a single Mo adatom on Al(111) under 3% of biaxial compression by r²SCAN+rVV10 (remark: not checked against measurements; the adatom is metastable, as it's lower once it enters or rearranges the surface; functionals disagree on its spin) => hopping diffusion barrier in the easiest direction 0.259 eV, barrier for exchange with a surface atom 0.793 eV
a single Ga adatom on Si(100)-(2×1), with one H on each dimer atom by r²SCAN+rVV10 (remark: this method missed its lab check on barriers) => hopping diffusion barrier in the easiest direction 0.125 eV, hopping diffusion barrier in the second easiest direction 0.268 eV
isolated W adatom on a pseudomorphic Ru monolayer on Pt(111) by RPBE (remark: not checked against measurements; the adatom is metastable, as it's lower once it enters or rearranges the surface; the added element's arrangement is assumed) => hopping diffusion barrier in the easiest direction 0.433 eV, barrier for exchange with a surface atom 0.550 eV
a single Mn adatom on Cu(110) under 3% of biaxial compression by RPBE (remark: not checked against measurements) => hopping diffusion barrier in the easiest direction 0.143 eV, hopping diffusion barrier in the second easiest direction 0.942 eV, barrier for exchange with a surface atom 0.101 eV
H_1 on Au(100) by RPBE (remark: the same calculation in r2SCAN+rVV10 missed its lab check on barriers) => hopping diffusion barrier in the easiest direction 0.242 eV
isolated Mn adatom on monolayer MoS₂ under 3% biaxial tensile strain by r²SCAN+rVV10 (remark: this method missed its lab check on barriers; may depend on the cell and k-mesh; assumes that the spin changes freely along the path; functionals disagree on its spin) => hopping diffusion barrier in the easiest direction 0.267 eV
single In adatom on clean RuAl(110) by rev-vdW-DF2 (remark: the same calculation in r2SCAN+rVV10 missed its lab check on barriers) => hopping diffusion barrier in the easiest direction 0.317 eV, hopping diffusion barrier in the second easiest direction 0.618 eV
single Bi adatom on clean TiC(100) by r²SCAN+rVV10 (remark: this method missed its lab check on barriers) => hopping diffusion barrier in the easiest direction 0.217 eV
single Ti adatom on W(110) with both in-plane lattice constants reduced by 1.5% by PBEsol (remark: not checked against measurements) => hopping diffusion barrier in the easiest direction 0.468 eV
a single H adatom on monolayer MoSe2 by PBEsol (remark: the same calculation in r2SCAN+rVV10 missed its lab check on barriers) => hopping diffusion barrier in the easiest direction 1.030 eV
a single Ge adatom on bare TaC(100) by RPBE (remark: the same calculation in r2SCAN+rVV10 missed its lab check on barriers) => hopping diffusion barrier in the easiest direction 0.495 eV
single Y adatom on clean AlN(10-10) by HSE06//r²SCAN+rVV10 (remark: the same calculation in r2SCAN+rVV10 missed its lab check on barriers) => hopping diffusion barrier in the easiest direction 0.673 eV, hopping diffusion barrier in the second easiest direction 2.577 eV
In_1 on Fe(100) by r²SCAN+rVV10 (remark: this method missed its lab check on barriers) => hopping diffusion barrier in the easiest direction 0.527 eV, barrier for exchange with a surface atom 0.948 eV
one Hf atom adsorbed on a monolayer of h-BN by rev-vdW-DF2 (remark: the same calculation in r2SCAN+rVV10 missed its lab check on barriers) => hopping diffusion barrier in the easiest direction 0.107 eV
single Pd atom adsorbed on 4H-SiC(0001) whose top-layer Si atoms each carry one H by PBEsol (remark: the same calculation in r2SCAN+rVV10 missed its lab check on barriers) => hopping diffusion barrier in the easiest direction 0.121 eV
a single Co adatom on TiN(111), with a full layer of NH in the places of the next N by RPBE (remark: the same calculation in r2SCAN+rVV10 missed its lab check on barriers; the adatom is metastable, as it's lower once it enters or rearranges the surface; it may sink or react before it hops; it has partly or wholly broken a bond of the surface; an idealized termination) => hopping diffusion barrier in the easiest direction 0.735 eV
a single V adatom on bare NiSi(010), in the setting Pnma, whose b is the shortest axis by r²SCAN+rVV10 (remark: this method missed its lab check on barriers; the adatom is metastable, as it's lower once it enters or rearranges the surface; probably depends on the cell's size; functionals disagree on its spin; the thin slab distorts; the surface is metastable, as it has a lower form) => hopping diffusion barrier in the easiest direction 1.354 eV, hopping diffusion barrier in the second easiest direction 1.881 eV
isolated F adatom on a 1T-ZrS₂ monolayer by rev-vdW-DF2 (remark: the same calculation in r2SCAN+rVV10 missed its lab check on barriers) => hopping diffusion barrier in the easiest direction 0.694 eV
P_1 on Ti(0001) by PBEsol (remark: the same calculation in r2SCAN+rVV10 missed its lab check on barriers; the program warned about an electronic state) => hopping diffusion barrier in the easiest direction 0.273 eV
a single Mn adatom on Ta(110) under 1.5% of biaxial compression by r²SCAN+rVV10 (remark: not checked against measurements) => hopping diffusion barrier in the easiest direction 0.254 eV
a single Si adatom on Rh(110) by PBEsol (remark: the same calculation in r2SCAN+rVV10 missed its lab check on barriers) => hopping diffusion barrier in the easiest direction 0.267 eV, hopping diffusion barrier in the second easiest direction 1.497 eV, barrier for exchange with a surface atom 0.675 eV